Simulation summary

Calculations on the elementary step CCHCHCHC* + * → CCHCCHC* + H* on Co(0001) with optB88-vdW//rev-vdW-DF2 (remark: not checked against measurements) yield a reaction energy with each species adsorbed separately of 0.69 eV.

With r²SCAN+rVV10//rev-vdW-DF2, we obtain for the elementary step BHCl* + * → BCl* + H* on Ni(111) (remark: not checked against measurements) a reaction energy with each species adsorbed separately of -0.35 eV.

Calculations on the reaction Mo(N(CH3)2)3(NH2)* → Mo(N(CH3)2)2(NH2)* + N(CH3)2* on Mo/N-terminated β-Mo2N(001) with optB88-vdW//rev-vdW-DF2 (remark: this method puts whole depositions too far uphill) yield a reaction energy with each species adsorbed separately of -0.14 eV.

Calculations on the reaction Mg(C5H5)2(g) → MgC5H5* + C5H5* (dissociative adsorption; MgC5H5 goes to the N atom and C5H5 to the In atom) at two bonded surface atoms (bare In and bare N) on clean InN (10-10) facet (A = 1.61 nm² per surface cell) with RPBE//r²SCAN+rVV10 (remark: not checked against measurements) yield a reaction energy with the separated reactants as the zero of energy, to the product of -0.80 eV.

With r²SCAN+rVV10, we obtain for the reaction OH* + EtOH → OEt* + H2O (EtOH = ethanol) on TiN(111), with a full layer of O in the places of the next N, and H on one O in three (0.93 nm² cell) (remark: not checked against measurements) a reaction energy before product desorption, relative to the separated reactants of -0.96 eV, a reaction energy from the separated reactants to the separated products of -0.29 eV and a ΔE_des (gaseous product) of 0.67 eV.

Calculations on cyclo[C(CHC)CHCHCHCHCH]_ads → cyclo[C(CHC)CHCCHCHCH]_ads + H_ads at the ruthenium (0001) surface with rev-vdW-DF2 (remark: not checked against measurements) yield a reaction energy with each species adsorbed separately of 0.30 eV.

With RPBE//rev-vdW-DF2, we obtain for the reaction TiBr4* + Si* → TiBr3* + SiBr* on Si-terminated TiSi(210) (axes b < c < a) (remark: this method puts whole depositions too far uphill) a reaction energy with each species adsorbed separately of -0.23 eV.

Calculations on the reaction O-H* + Hf(MeCp)2Me(OMe) → O-Hf(MeCp)2(OMe)* + CH4 (Hf(MeCp)2Me(OMe) = methoxo(methyl)bis(methylcyclopentadienyl)hafnium) at a full inhibitor layer of butanethiol (bound by BuSH + OH* → C4H9S* + H2O; 3.3 per nm²) on amorphous HfO2 with 6.7 OH per nm² (1.19 nm² cell) with optB88-vdW//r²SCAN+rVV10 (remark: not checked against measurements; a surface atom is drawn up, over an unknown barrier; one patch of a glass that a learned potential made) yield a reaction energy before product desorption, relative to the separated reactants of -0.92 eV.